{"compound": "La14InSn", "space_group": "P4/mmm", "method": "r2SCAN", "magnetic moment [μ_B/atom]": 0.0}
{"compound": "Tl3CeNp3S8", "space_group": "R-3m", "method": "r2SCAN+rVV10", "magnetic moment [μ_B/atom]": 0.8}
{"compound": "Y5Co5In", "space_group": "Cmcm", "method": "r2SCAN", "magnetic moment [μ_B/atom]": 0.0}
{"compound": "Cu3Ti2Ta2O12", "space_group": "C2/m", "method": "r2SCAN+U", "magnetic moment [μ_B/atom]": 0.0}
{"compound": "Rb3GdI4Br2", "space_group": "C2", "method": "r2SCAN+rVV10", "magnetic moment [μ_B/atom]": 0.7}
{"compound": "Zr2Au4Al3", "space_group": "Cmce", "method": "r2SCAN", "magnetic moment [μ_B/atom]": 0.1}
{"compound": "ScNbCoRu", "space_group": "F-43m", "method": "r2SCAN", "magnetic moment [μ_B/atom]": 0.3}
{"compound": "Cs2RbCoF6", "space_group": "Immm", "method": "r2SCAN+U", "magnetic moment [μ_B/atom]": 0.0}
{"compound": "CsAg2MnBr8", "space_group": "P-1", "method": "r2SCAN+U+rVV10", "magnetic moment [μ_B/atom]": 0.0}
{"compound": "La6Co2Zn", "space_group": "Immm", "method": "r2SCAN", "magnetic moment [μ_B/atom]": 0.0}
{"compound": "Na2Fe(HPO3)2", "space_group": "Pnma", "method": "r2SCAN+U", "magnetic moment [μ_B/atom]": 0.0}
{"compound": "La2CoAgGa", "space_group": "P21/m", "method": "r2SCAN", "magnetic moment [μ_B/atom]": 0.2}
{"compound": "Ba3Ag4Al4", "space_group": "I-43m", "method": "r2SCAN", "magnetic moment [μ_B/atom]": 0.1}
{"compound": "Rh4IrPt7", "space_group": "P-3m1", "method": "r2SCAN", "magnetic moment [μ_B/atom]": 0.0}
{"compound": "NiMn5S8", "space_group": "F-43m", "method": "r2SCAN", "magnetic moment [μ_B/atom]": 0.6}
{"compound": "ZnNiPuO6", "space_group": "C2/c", "method": "r2SCAN+U", "magnetic moment [μ_B/atom]": 0.0}
{"compound": "Zr3Ti", "space_group": "Cmcm", "method": "r2SCAN", "magnetic moment [μ_B/atom]": 0.0}
{"compound": "TiV2Sn", "space_group": "Ama2", "method": "r2SCAN", "magnetic moment [μ_B/atom]": 0.0}
{"compound": "Ba2NiCl6", "space_group": "P21/c", "method": "r2SCAN+U+rVV10", "magnetic moment [μ_B/atom]": 0.0}
{"compound": "Ag5Mg3F12", "space_group": "P-62m", "method": "r2SCAN", "magnetic moment [μ_B/atom]": 0.0}
{"compound": "Na3Sr2UTe6", "space_group": "C2/m", "method": "r2SCAN+rVV10", "magnetic moment [μ_B/atom]": 0.0}
{"compound": "Sr2Co3", "space_group": "P-3m1", "method": "r2SCAN+rVV10", "magnetic moment [μ_B/atom]": 0.0}
{"compound": "RbKMn2Br6", "space_group": "C2/c", "method": "r2SCAN+U+rVV10", "magnetic moment [μ_B/atom]": 0.0}
{"compound": "Ni2RuIrAl4", "space_group": "R-3m", "method": "r2SCAN", "magnetic moment [μ_B/atom]": 0.1}